First-principles data

Task: estimate the r2SCAN+SOC result for the (110) surface plane of Y2CuGa intermetallic (P4/mmm, no. 123) (12.1 Å film).
Answer: E_vac − E_F 3.51 eV

Q: What does r2SCAN+rVV10 give for the (11-20) surface of Be2Hf (P6/mmm) (9.4 Å film)?
A: The E_vac − E_F is 4.38 eV.

Q: What does LDA give for the (100) surface plane of PtAu3In2 intermetallic (C2/m, no. 12) (19.0 Å film)?
A: The E_vac − E_F is 4.64 eV.

Task: estimate the PBEsol result for the (110) surface plane of Zr2AuB2 (zirconium gold boride) (Cmmm, no. 65) (6.1 Å film).
Answer: E_vac − E_F 3.31 eV